First-principles data

Task: estimate the r²SCAN result for Nb3Ru (P4/mmm).
Answer: unit-cell parameter a 4.556 Å, unit-cell parameter c 3.215 Å, density 9.450 g/cm3 and mean nearest-neighbour distance 2.788 Å

Q: What does PBEsol give for tetragonal Ga5FeOs4 (P4/mmm) (+1.6% (110) biaxial strain)?
A: The unit-cell parameter a is 3.006 Å, the unit-cell parameter c is 15.06 Å, the density is 14.23 g/cm3, the mean nearest-neighbour distance is 2.571 Å, the minimum distance from Fe to its nearest neighbors is 2.517 Å and the maximum distance from Fe to its first-shell neighbors is 2.567 Å.

Task: estimate the r²SCAN result for Sc4Au3Cu (P4/mmm) (+1.5% biaxial strain in the (001) plane).
Answer: unit-cell parameter a 3.400 Å, unit-cell parameter c 13.22 Å, density 9.062 g/cm3, mean nearest-neighbour distance 2.908 Å, minimum distance from Cu to its nearest neighbors 2.864 Å and maximum distance from Cu to its first-shell neighbors 2.864 Å

Q: What does HSE06 give for monoclinic Cd2PbK2Te4 (C2/m) (ε_[100] = +2%, uniaxial)?
A: The unit-cell parameter a is 17.63 Å, the lattice constant b is 4.613 Å, the unit-cell parameter c is 8.651 Å, the density is 5.139 g/cm3, the mean nearest-neighbour distance is 3.050 Å and the minimum distance from Pb to its nearest neighbors is 3.269 Å.